Simulation summary

formula, symmetry, system, theory, remark, result
CaDy2Ta2WN6, Cmcm, temperature: 300, r²SCAN, -, lattice thermal conductivity in its best direction at 300 K by the Boltzmann equation in r2SCAN 29.81 W/(m K); mean lattice thermal conductivity with one isotope of each element at 300 K by the Boltzmann equation in r2SCAN 28.34 W/(m K); share of the heat-carrying phonons' scattering that is by four-phonon collisions at 300 K by the Boltzmann equation in r2SCAN 4.1 %; free path beyond which half of the heat is carried at 300 K by the Boltzmann equation in r2SCAN 120.3 nm; lattice thermal conductivity along a at 300 K by the Boltzmann equation in r2SCAN 28.31 W/(m K); lattice thermal conductivity along b at 300 K by the Boltzmann equation in r2SCAN 29.81 W/(m K)
Be₅PoTe₄, "I4̄, tetragonal", temperature: 300, r2SCAN+rVV10, -, lattice thermal conductivity in its best direction at 300 K by the Boltzmann equation in r2SCAN 33.95 W/(m K); mean lattice thermal conductivity with one isotope of each element at 300 K by the Boltzmann equation in r2SCAN 46.82 W/(m K); share of the heat-carrying phonons' scattering that is by four-phonon collisions at 300 K by the Boltzmann equation in r2SCAN 7.8 %; free path beyond which half of the heat is carried at 300 K by the Boltzmann equation in r2SCAN 167.4 nm; lattice thermal conductivity along a at 300 K by the Boltzmann equation in r2SCAN 33.62 W/(m K); lattice thermal conductivity along b at 300 K by the Boltzmann equation in r2SCAN 33.62 W/(m K)
WBSe₃, "P3̄m1, trigonal", -, r2SCAN+rVV10, -, lattice thermal conductivity in its best direction at 300 K by the Boltzmann equation in r2SCAN 74.38 W/(m K)
LiBe₂BO₄, "I4̄2m, tetragonal", temperature: 300, r²SCAN, -, lattice thermal conductivity in its best direction at 300 K by the Boltzmann equation in r2SCAN 90.47 W/(m K); mean lattice thermal conductivity with one isotope of each element at 300 K by the Boltzmann equation in r2SCAN 91.09 W/(m K); share of the heat-carrying phonons' scattering that is by four-phonon collisions at 300 K by the Boltzmann equation in r2SCAN 2.5 %; free path beyond which half of the heat is carried at 300 K by the Boltzmann equation in r2SCAN 86.8 nm; lattice thermal conductivity along a at 300 K by the Boltzmann equation in r2SCAN 85.20 W/(m K); lattice thermal conductivity along b at 300 K by the Boltzmann equation in r2SCAN 85.20 W/(m K)
ZnIn₂Ga₂O₇, "P6₃mc, hexagonal", temperature: 300, r²SCAN, -, lattice thermal conductivity in its best direction at 300 K by the Boltzmann equation in r2SCAN 20.65 W/(m K); mean lattice thermal conductivity with one isotope of each element at 300 K by the Boltzmann equation in r2SCAN 18.28 W/(m K); share of the heat-carrying phonons' scattering that is by four-phonon collisions at 300 K by the Boltzmann equation in r2SCAN 4.7 %; free path beyond which half of the heat is carried at 300 K by the Boltzmann equation in r2SCAN 90.7 nm; lattice thermal conductivity along a at 300 K by the Boltzmann equation in r2SCAN 20.65 W/(m K); lattice thermal conductivity along b at 300 K by the Boltzmann equation in r2SCAN 20.65 W/(m K)
CdZnSeS, R3m, -, r²SCAN, -, lattice thermal conductivity in its best direction at 300 K by the Boltzmann equation in r2SCAN 5.89 W/(m K)
ordered Sr₀.₅Ca₀.₅CoN, "P4/mmm, tetragonal", temperature: 300, r²SCAN, without scattering by spins, lattice thermal conductivity in its best direction at 300 K by the Boltzmann equation in r2SCAN 64.16 W/(m K); mean lattice thermal conductivity with one isotope of each element at 300 K by the Boltzmann equation in r2SCAN 27.56 W/(m K); lattice thermal conductivity along a at 300 K by the Boltzmann equation in r2SCAN 8.09 W/(m K); lattice thermal conductivity along b at 300 K by the Boltzmann equation in r2SCAN 8.09 W/(m K); lattice thermal conductivity along c at 300 K by the Boltzmann equation in r2SCAN 64.16 W/(m K)
AlSiS3, C2/m, temperature: 300, r2SCAN+rVV10, -, lattice thermal conductivity in its best direction at 300 K by the Boltzmann equation in r2SCAN 19.89 W/(m K); mean lattice thermal conductivity with one isotope of each element at 300 K by the Boltzmann equation in r2SCAN 13.30 W/(m K); share of the heat-carrying phonons' scattering that is by four-phonon collisions at 300 K by the Boltzmann equation in r2SCAN 4.1 %; free path beyond which half of the heat is carried at 300 K by the Boltzmann equation in r2SCAN 57.9 nm; lattice thermal conductivity along a at 300 K by the Boltzmann equation in r2SCAN 19.89 W/(m K); lattice thermal conductivity along b at 300 K by the Boltzmann equation in r2SCAN 16.82 W/(m K)
CuGaAl₄Se₈, "P4̄2m, tetragonal", -, r²SCAN, -, lattice thermal conductivity in its best direction at 300 K by the Boltzmann equation in r2SCAN 7.03 W/(m K)
double perovskite La₂MgGeO₆, -, temperature: 300, r²SCAN, -, lattice thermal conductivity in its best direction at 300 K by the Boltzmann equation in r2SCAN 3.71 W/(m K); mean lattice thermal conductivity with one isotope of each element at 300 K by the Boltzmann equation in r2SCAN 3.06 W/(m K); share of the heat-carrying phonons' scattering that is by four-phonon collisions at 300 K by the Boltzmann equation in r2SCAN 16.8 %; free path beyond which half of the heat is carried at 300 K by the Boltzmann equation in r2SCAN 5.7 nm; lattice thermal conductivity along a at 300 K by the Boltzmann equation in r2SCAN 2.69 W/(m K); lattice thermal conductivity along b at 300 K by the Boltzmann equation in r2SCAN 2.69 W/(m K)
GeSi9C10, P3m1, temperature: 300, r²SCAN, -, lattice thermal conductivity in its best direction at 300 K by the Boltzmann equation in r2SCAN 276.47 W/(m K); mean lattice thermal conductivity with one isotope of each element at 300 K by the Boltzmann equation in r2SCAN 275.31 W/(m K); share of the heat-carrying phonons' scattering that is by four-phonon collisions at 300 K by the Boltzmann equation in r2SCAN 1.0 %; free path beyond which half of the heat is carried at 300 K by the Boltzmann equation in r2SCAN 420.2 nm; lattice thermal conductivity along a at 300 K by the Boltzmann equation in r2SCAN 276.47 W/(m K); lattice thermal conductivity along b at 300 K by the Boltzmann equation in r2SCAN 276.47 W/(m K)
monoclinic Y₂MoO₆, -, temperature: 300, r²SCAN, -, lattice thermal conductivity in its best direction at 300 K by the Boltzmann equation in r2SCAN 3.69 W/(m K); mean lattice thermal conductivity with one isotope of each element at 300 K by the Boltzmann equation in r2SCAN 3.04 W/(m K); share of the heat-carrying phonons' scattering that is by four-phonon collisions at 300 K by the Boltzmann equation in r2SCAN 6.0 %; free path beyond which half of the heat is carried at 300 K by the Boltzmann equation in r2SCAN 19.4 nm; lattice thermal conductivity along a at 300 K by the Boltzmann equation in r2SCAN 3.34 W/(m K); lattice thermal conductivity along b at 300 K by the Boltzmann equation in r2SCAN 2.60 W/(m K)